Q: What does r2SCAN give for the NbBa2TlO6 (123) surface [I4/m] (remark: may be polar)?
A: The surface energy σ is 1.11 J/m^2.

Task: estimate the PBEsol result for GaYPr8 [P4/mmm].
Answer: bulk modulus B_0 39 GPa

Q: What does r²SCAN+U give for T′-lanthanum copper oxide?
A: The crystallographic density D_x is 6.67 g/cm3 and the energy relative to competing phases is -20 meV per atom.
Measurements on La2CuO4 (Cmce) find a density of 7.03 g/cm³ (single crystal, annealed in N2).

Q: What does r2SCAN give for Rh7As5Se11 [R3]?
A: The crystallographic density D_x is 7.62 g/cm3, the energy relative to competing phases is 2 meV per atom and the cohesion energy is 4.07 eV atom⁻¹.

Q: What does HSE06 give for Y2O3 [R-3]?
A: The calculated minimum direct band gap is 5.74 eV, the calculated E_g (with SOC) is 5.72 eV, the crystallographic density D_x is 5.03 g/cm3 and the energy relative to competing phases is 29 meV per atom.
Measurements on Y2O3 (Ia-3) find a band gap of 5.6 eV (approximate value). Measurements on Y2O3 (bcc, Ia-3) find a density of 5.03 g/cm³.

Q: What does r²SCAN+rVV10 give for BeMg18CaSe19S [P3m1]?
A: The volume is 20.3 Å3/atom.

Q: What does r2SCAN give for BiSn2Pt3 [Cmcm]?
A: The bulk modulus B_0 is 133 GPa.

Task: estimate the r2SCAN result for orthorhombic calcium ferrate(IV).
Answer: volume 10.5 Å3/atom

Task: estimate the r2SCAN result for VHgAg3O4 [R3m].
Answer: crystallographic density D_x 6.43 g/cm3, energy relative to competing phases 40 meV per atom and cohesion energy 3.93 eV atom⁻¹

Q: What does r²SCAN+U give for Ni2AsO4Cl [I41/amd]?
A: The rigidity modulus is 54 GPa and the Young's modulus of elasticity is 143 GPa.

Q: What does r²SCAN+rVV10 give for HgIn2Se2 [R-3m]?
A: The magnetic moment per atom is 0.00 μ_B/atom.

Q: What does r2SCAN give for AlMn3 [I4/mmm]?
A: The rigidity modulus is 71 GPa and the Young's modulus of elasticity is 173 GPa.

Task: estimate the HSEsol result for AlAsTe3 [R3m].
Answer: calculated E_gap 0.42 eV

Task: estimate the r²SCAN+U result for CuK3O2 [P41212].
Answer: absolute ratio of negative- to positive-Grüneisen mode contributions to thermal expansion at room temperature, calculated with r²SCAN+U 0.00 %

Q: What does r2SCAN give for the KTeO3 (100) surface [Fm-3m] (remark: may be polar)?
A: The surface energy σ is 0.47 J/m^2.

Q: What does r²SCAN+rVV10 give for the Cs4Te2Se3S (10-1) surface [Pm]?
A: The surface energy σ is 0.24 J/m^2.

Q: What does r²SCAN+U give for FeAlB2O6 [R-3]?
A: The min ω_opt(Γ) is 251 cm-1.

Q: What does r²SCAN+rVV10 give for NbTa2N4 [I4/mmm]?
A: The spectral bandwidth of optical hyperbolicity is 1.03 eV, the chroma C* is 15, the L* value is 79, the a* (redness/greenness) is 6, the yellowness (b*) is 14 and the minimum plasma energy over polarizations is 2.86 eV.

Task: estimate the r²SCAN+rVV10 result for W3TaIn2O12 [Pn-3m].
Answer: magnetic moment per atom 0.00 μ_B/atom

Task: estimate the r2SCAN result for Nb4Ti4Ba4KRb3O24 [P3m1].
Answer: maximum electromechanical coupling coefficient k_t² 22.0 %, maximum longitudinal piezoelectric strain coefficient 28.8 pC/N, largest e_33 over all crystal orientations 3.77 C m⁻², largest thin-film transverse piezoelectric coefficient e31,f 2.02 C m⁻², piezoelectric voltage coefficient g_33 along the direction of its maximum 74.0 mV m/N and largest ratio of the squared effective piezoelectric coefficient e31,f to the absolute permittivity 10.6 GPa

Task: estimate the r2SCAN result for SnHgK2 [Cmcm].
Answer: crystallographic density D_x 4.39 g/cm3, energy relative to competing phases -11 meV per atom and cohesion energy 1.69 eV atom⁻¹

Q: What does r2SCAN give for Ag3Mn [Cmmm]?
A: The bulk modulus B_0 is 99 GPa.

Task: estimate the r²SCAN+U result for VRh11O18 [P3] (remark: the magnetic order is undecided).
Answer: maximum local magnetic moment 1.50 μB, μ_0M_s 0.07 T and energy change from FM to the most stable non-FM ordering 0.0 meV per magnetic atom

Task: estimate the r²SCAN+rVV10 result for the (010) surface of Pb2HfSe4 [Pbam].
Answer: surface energy σ 0.31 J/m^2